{"formula": "zinc blende gallium phosphide", "sg": "F-43m, #216", "case": "V_Ga, net spin 2 μB at charge -1 and 1 μB at charge -2", "xc": "DD-r2SCAN", "generalized coordinate change ΔQ, charge states -1/-2 [amu^½ Å]": 2.61, "max. atomic displacement, -1/-2 [angstrom]": 0.23}
{"formula": "4H-silicon carbide", "sg": "P6_3mc, #186", "case": "(F_C–V_C) defect complex, on the hexagonal site of C and the quasi-cubic site of C, net spin 0 μB at charge +1 and 1 μB at charge 0, in a metastable form at charge 0", "xc": "HSE06", "remark": "it has rearranged away from the named sites", "generalized coordinate change ΔQ, charge states +1/0 [amu^½ Å]": 1.32, "max. atomic displacement, +1/0 [angstrom]": 0.13}
{"formula": "wurtzite AlN", "sg": "P63mc", "case": "Co on Al's site, net spin 3 μB at charge -1 and 2 μB at charge -2", "xc": "HSE06", "generalized coordinate change ΔQ, charge states -1/-2 [amu^½ Å]": 1.03, "max. atomic displacement, -1/-2 [angstrom]": 0.13}
{"formula": "rutile titanium dioxide", "sg": "P4_2/mnm, #136", "case": "W_Ti, net spin 1 μB at charge +1 and 2 μB at charge 0", "xc": "HISS", "remark": "depends on the cell's size", "generalized coordinate change ΔQ, charge states +1/0 [amu^½ Å]": 1.51, "max. atomic displacement, +1/0 [angstrom]": 0.12}
{"formula": "boron nitride (BN)", "sg": "F-43m, #216", "case": "vanadium replacing B, net spin 0 μB at charge +2 and 1 μB at charge +1", "xc": "HSE06", "generalized coordinate change ΔQ, charge states +2/+1 [amu^½ Å]": 0.54, "max. atomic displacement, +2/+1 [angstrom]": 0.05}
{"formula": "N_O near the a-Al2O3/a-InGaZnO4 interface", "case": "5.2 Å into the amorphous Al2O3 from interface 2, at a site bonded to 3 Al", "xc": "HSE06", "remark": "one site in one model; a metastable level; includes a wider rearrangement of the stack; not converged with the cell's size; this method missed its lab check; includes rebonding", "offset ΔQ of the potential energy minima in the configuration coordinate diagram, +1/0 [amu^½ Å]": 19.6}
{"formula": "diamond cubic silicon", "sg": "Fd-3m, #227", "case": "(Ga_Si–Zn_Si) defect complex, net spin 1 μB at charge 0 and 0 μB at charge -1", "xc": "DD-r2SCAN", "remark": "depends on the cell's size", "generalized coordinate change ΔQ, charge states 0/-1 [amu^½ Å]": 0.87, "max. atomic displacement, 0/-1 [angstrom]": 0.06}
{"formula": "sinoite (disilicon dinitride oxide)", "case": "B_Si, net spin 2 μB at charge +1 and 1 μB at charge 0", "xc": "HISS", "generalized coordinate change ΔQ, charge states +1/0 [amu^½ Å]": 1.17, "max. atomic displacement, +1/0 [angstrom]": 0.12}
{"formula": "rutile SnO2", "sg": "P42/mnm", "case": "S on O's site, net spin 0 μB at charge +2 and 1 μB at charge +1, in a metastable form at charge +2", "xc": "HISS", "remark": "one charge is never the lowest (negative U)", "generalized coordinate change ΔQ, charge states +2/+1 [amu^½ Å]": 7.16, "max. atomic displacement, +2/+1 [angstrom]": 0.79}
{"formula": "α-gallium nitride", "case": "(S_N–H_i) defect complex, net spin 0 μB at charge +2 and 1 μB at charge +1", "xc": "DD-r2SCAN", "remark": "one charge is never the lowest (negative U); the pair isn't bound at some charges", "generalized coordinate change ΔQ, charge states +2/+1 [amu^½ Å]": 2.56, "max. atomic displacement, +2/+1 [angstrom]": 0.31}
{"formula": "monoclinic hafnia", "case": "(In_Hf–Lu_Hf) defect complex, net spin 1 μB at charge -1 and 0 μB at charge -2, in a metastable form at charge -2", "xc": "HSE06", "remark": "one charge is never the lowest (negative U); the pair isn't bound at some charges", "generalized coordinate change ΔQ, charge states -1/-2 [amu^½ Å]": 3.29, "max. atomic displacement, -1/-2 [angstrom]": 0.18}
{"formula": "IGZO (InGaZnO4)", "sg": "P2/m, #10", "case": "(Al_Zn–O_i) defect complex, with its cations ordered, net spin 1 μB at charge 0 and 0 μB at charge -1", "xc": "r2SCAN", "remark": "one charge is never the lowest (negative U)", "generalized coordinate change ΔQ, charge states 0/-1 [amu^½ Å]": 4.24, "max. atomic displacement, 0/-1 [angstrom]": 0.38}